First-principles data

According to GGA-PBE, NiNbMo2 (Fm-3m, No. 225) (remark: doubtful) has a mean carrier speed at the Fermi energy of 2.128 10⁵ m/s.
According to GGA-PBE, TaNbSe3 (P21/m, No. 11) (+3% axial strain in the [010] direction) has a lattice constant a of 6.613 angstrom, a b lattice parameter of 3.536 angstrom, a c lattice constant of 9.189 angstrom, a ρ_calc of 8.146 g/cc, a nearest-neighbor distance averaged over all atoms of 2.589 angstrom and a smallest first-neighbour distance of tantalum of 2.530 angstrom.
At the GGA-PBEsol level, YInAlN3 (I4mm, No. 107) (remark: doubtful) shows an electron effective mass m* of 0.30 m_e.
At the WC level, Ba2AlTaO6 (Fm-3m) (remark: doubtful) shows a hole eff. mass (directional harmonic avg.) of 1.197 m_e.
At the GGA-PBEsol level, Si5Ge3 (P-43m, No. 215) (-2.25% axial strain in the [110] direction) shows a ρ_calc of 3.572 g/cc, a nearest-neighbor distance averaged over all atoms of 2.365 angstrom, a smallest first-neighbour distance of germanium of 2.384 angstrom, a first-shell Ge bond distance (max.) of 2.400 angstrom and an average Poisson strain of 0.474 %.
According to PET-OMat-S (machine-learned potential), Mn2SbPb (P-6m2, No. 187) (under biaxial strain of +1% in the (0001) plane) has a cell volume per atom of 21.9 Å3/atom.
At the GGA-PBEsol level, MnHgTe2 (P-4m2) (remark: not the ground state) shows a ΔHf of -0.01 eV per atom.
At the MACE-MPA-0+D3(BJ) (machine-learned potential) level, CaZn3O4 (Amm2, No. 38) shows a modulus of rigidity (Hill average) of 22.72 GPa, a Hill-averaged Young's modulus of 63.83 GPa, a highest zone-center phonon frequency of the computed cell of 521.6 1/cm, a ΔE relative to the I-42m configuration of 35.05 meV/atom, a νH of 0.405 and a longitudinal sound speed in the polycrystalline material of 5.520 km/s.
At the DFT-LDA level, GeSnS2 (P4mm) (remark: without LO-TO splitting) shows an ω_max(Γ) of 215 1/cm.
According to DFT-LDA, Pb3ZrTi2O9 (Pmm2) (+2% biaxial strain in the (010) plane) (remark: doubtful) has an electron effective mass m* of 1.04 m_e.
At the GGA-PBE level, Nb2Mo5 (Fmmm, No. 69) (+2% axial strain in the [100] direction) shows a N(E) within ~0.2 eV of EF of 0.535 states/eV per atom.
At the GGA-PBE level, MnFePt (P3m1, No. 156) (remark: not the ground state) shows a magnetic moment per atom of 2.25 μ_B/atom.
According to PBE+D2, Co8GeN (P-42m) has a magnetic moment per atom of 0.87 μ_B/atom.
According to GGA-PBEsol, WMoN2 (Pmm2) (+3% biaxial strain in the (001) plane) has a cell volume per atom of 10.4 Å3/atom.
At the RPBE level, AlB2-type ScB2 (P6/mmm) (+2% uniaxial strain along [11-20]) (remark: without LO-TO splitting) shows an ω_max(Γ) of 769 1/cm.
According to MACE-MPA-0 (machine-learned potential), Ni2CuIn (F-43m, No. 216) has a ΔHf of 0.01 eV per atom.